Formula  Space group  System  Functional  Remark  Result
K2NiCoH6  P-3m1, trigonal  -  PBEsol  -  N(E) within ~0.2 eV of E_F 0.329 states/eV per atom; spin polarization ratio near the Fermi energy -17.38 %; VRH shear modulus G 17.69 GPa; Hill Young's modulus E_H 45.02 GPa; single-crystal elastic constant C11 45.54 GPa; single-crystal elastic constant C12 17.02 GPa
Pt5Cu  P-62m, hexagonal  -  LDA  -  N(E) within ~0.2 eV of E_F 1.579 states/eV per atom
KRuO3  R-3, rhombohedral  +1.5% biaxial strain in the (0001) plane  r²SCAN  doubtful: the average over energy may be far from the value at the Fermi level itself, and can even change the other way  N(E) within ~0.2 eV of E_F 0.473 states/eV per atom
RaN2  C2/c, monoclinic  +0.75% biaxial strain in the (010) plane  TPSS  -  N(E) within ~0.2 eV of E_F 0.581 states/eV per atom
IrCo3  Imm2, orthorhombic  -  r²SCAN  -  N(E) within ~0.2 eV of E_F 0.841 states/eV per atom; mean carrier speed at the Fermi energy 3.272 10⁵ m/s; spin polarization ratio near the Fermi energy -39.77 %; maximum spin magnetic moment on a single atom 1.948 Bohr magnetons; atomic orbital magnetic moment (most magnetic element) 0.098 Bohr magnetons
V7Co  Pm-3, cubic  on the lattice of Ta7Co  r²SCAN  -  N(E) within ~0.2 eV of E_F 1.626 states/eV per atom
Zr2InN MAX phase  -  +2.25% shear strain between [0001] and [1-100]  MS-B86bl  -  N(E) within ~0.2 eV of E_F 0.405 states/eV per atom
Ti2WSn  Cmcm, orthorhombic  -  OFR2  -  N(E) within ~0.2 eV of E_F 0.380 states/eV per atom
RePd5  Cmmm, orthorhombic  +2.4% biaxial strain in the (001) plane, other dimensions held  optB88-vdW  -  N(E) within ~0.2 eV of E_F 0.984 states/eV per atom
BaAlO3  Pm-3m, cubic  on the lattice of BaInO3  TPSS  -  N(E) within ~0.2 eV of E_F 1.126 states/eV per atom
B2Al2NP3  P3m1, trigonal  -0.5% uniaxial strain along [11-20]  PBEsol  -  N(E) within ~0.2 eV of E_F 0.146 states/eV per atom; strain energy per atom 0.234 meV/atom; applied uniaxial stress (σ > 0 for tension) -1.118 GPa
LiZrPdIn  P4/nmm, tetragonal  -  mTASK  -  N(E) within ~0.2 eV of E_F 0.195 states/eV per atom
PtAuO2  P2/m  -3% uniaxial strain along [001]  HSE06  -  N(E) within ~0.2 eV of E_F 0.096 states/eV per atom
FeAg3  Pm-3m, cubic  -  r²SCAN  not the ground state; doubtful: the run may have ended in a false, metastable or unconverged electronic or spin state  N(E) within ~0.2 eV of E_F 1.539 states/eV per atom; mean carrier speed at the Fermi energy 2.191 10⁵ m/s; spin polarization ratio near the Fermi energy -81.65 %; maximum spin magnetic moment on a single atom 3.343 Bohr magnetons
PbSiGe2  Pmm2, orthorhombic  -0.75% biaxial strain in the (001) plane  r²SCAN  -  N(E) within ~0.2 eV of E_F 0.071 states/eV per atom; strain energy per atom 0.992 meV/atom; average in-plane stress (tensile positive) -0.794 GPa
Fe4IrCuGe2  P-4m2  -  OFR2  -  N(E) within ~0.2 eV of E_F 0.618 states/eV per atom; spin polarization ratio near the Fermi energy -40.92 %; maximum spin magnetic moment on a single atom 2.478 Bohr magnetons
Ag7Ni2  Fmmm, orthorhombic  -  r²SCAN  -  N(E) within ~0.2 eV of E_F 0.494 states/eV per atom; ΔE relative to I4/mmm 18.34 meV/atom
FeCo3Pt  P21/m  -  HSE06  -  N(E) within ~0.2 eV of E_F 0.298 states/eV per atom; spin polarization ratio near the Fermi energy -39.83 %; maximum spin magnetic moment on a single atom 3.386 Bohr magnetons
ZrSnSe2Te2  P-3m1, trigonal  +3% biaxial strain in the (0001) plane, other dimensions held  r2SCAN+D3(BJ)  -  N(E) within ~0.2 eV of E_F 0.188 states/eV per atom; strain energy per atom 16.86 meV/atom; average in-plane stress (tensile positive) 2.964 GPa
Ba2CoAuN  P4/mmm  +1% biaxial strain in the (001) plane  LDA  -  N(E) within ~0.2 eV of E_F 0.492 states/eV per atom
Ti5Pd  P4/mmm  +1.6% uniaxial strain along [001]  LAK  -  N(E) within ~0.2 eV of E_F 1.020 states/eV per atom
CdMn3Se2Te2  R3m, rhombohedral  -  LDA  not the ground state  N(E) within ~0.2 eV of E_F 0.437 states/eV per atom; spin polarization ratio near the Fermi energy -82.56 %; maximum spin magnetic moment on a single atom 4.559 Bohr magnetons
AgCuBi  I4/mmm, tetragonal  +2.4% uniaxial strain along [100]  PBEsol+D3(BJ)  -  N(E) within ~0.2 eV of E_F 0.414 states/eV per atom; strain energy per atom 2.608 meV/atom; applied uniaxial stress (σ > 0 for tension) 1.942 GPa
Ni5B2  Cmmm, orthorhombic  -  PBEsol  -  N(E) within ~0.2 eV of E_F 0.938 states/eV per atom; spin polarization ratio near the Fermi energy -21.84 %; maximum spin magnetic moment on a single atom 0.380 Bohr magnetons; spin-orbit-induced magnetic anisotropy energy (positive for an easy axis) -0.020 meV/atom; E_MCA/V (easy axis positive) -0.356 MJ/m³; atomic orbital magnetic moment (most magnetic element) 0.015 Bohr magnetons
Ba2YZrO6  C2/m, monoclinic  +0.75% biaxial strain in the (010) plane  PBEsol  -  N(E) within ~0.2 eV of E_F 1.046 states/eV per atom; strain energy per atom 1.062 meV/atom; average in-plane stress (tensile positive) 1.707 GPa
Zr2IrNi3Si4  P-4m2, tetragonal  +0.5% biaxial strain in the (001) plane  LDA  -  N(E) within ~0.2 eV of E_F 0.396 states/eV per atom
Co4MgIn3  P4/mmm  -  r²SCAN  -  N(E) within ~0.2 eV of E_F 0.462 states/eV per atom; VRH shear modulus G 78.77 GPa; Hill Young's modulus E_H 198.8 GPa; single-crystal elastic constant C11 213.1 GPa; single-crystal elastic constant C12 105.7 GPa; single-crystal elastic constant C13 98.86 GPa
Cr2Co3  I4/mmm, tetragonal  -  r²SCAN  -  N(E) within ~0.2 eV of E_F 0.792 states/eV per atom; spin polarization ratio near the Fermi energy 16.95 %
YRu  Pm-3m, cubic  -0.75% uniaxial strain along [111]  M11-L  -  N(E) within ~0.2 eV of E_F 0.583 states/eV per atom; mean carrier speed at the Fermi energy 7.818 10⁵ m/s
WNi3  P63/mmc, hexagonal  -  v2-sregTM  -  N(E) within ~0.2 eV of E_F 0.960 states/eV per atom
Pd3Si  Pm-3m, cubic  on the lattice of Ni3Si  PBEsol  -  N(E) within ~0.2 eV of E_F 0.248 states/eV per atom; mean carrier speed at the Fermi energy 3.426 10⁵ m/s; VRH shear modulus G 229.7 GPa; Hill Young's modulus E_H 626.2 GPa; single-crystal elastic constant C11 949.5 GPa; single-crystal elastic constant C12 670.2 GPa
C15 HfW2  -  -  optB88-vdW  -  N(E) within ~0.2 eV of E_F 0.436 states/eV per atom